| Formula | Space group | System | Method | Remark | Result |
|---|---|---|---|---|---|
| VSi2 | P6_222, #180 | suspended (10-11)-oriented film, 0.74 nm in thickness,, 16 atomic layers, both faces Si-terminated and cut 0.60 Å above the next Si layer, 300 K, current along [11-2-3] | r²SCAN | not checked against measurements; magnetic here, unlike the bulk, perhaps spuriously; functionals differ widely on its moments | ballistic conductance per width G/W at -0.2 eV relative to the Fermi level 2.83 G₀/nm; ballistic conductance per width G/W at -0.1 eV relative to the Fermi level 2.44 G₀/nm; ballistic conductance per width G/W at +0.1 eV relative to the Fermi level 2.42 G₀/nm; ballistic conductance per width G/W at +0.2 eV relative to the Fermi level 2.60 G₀/nm |
| Ru/o-Hf0.5Zr0.5O2/Ru stack in short circuit ((111)-oriented Pca2_1 film, (0001)-oriented metal) | - | 6 cation planes thick, ordered alloy, hcp Ru strained to fit the film, abrupt single-domain model, polarization counted from cubic fluorite, with Ta in place of the metal of the electrode's first plane at its top interface, polarized away from the top interface | PBEsol on r2SCAN+rVV10 geometries | the same calculation in HSE06 missed its lab check; an electrode reconstructed | Schottky barrier for electrons ΦBn (P away from the contact) 1.05 eV; conduction-band offset from the electrode Fermi level (P toward the interface) 1.75 eV; Schottky barrier for holes ΦBp (P away from the contact) 2.96 eV; hole SBH at the interface on the head side of the polarization vector 2.27 eV |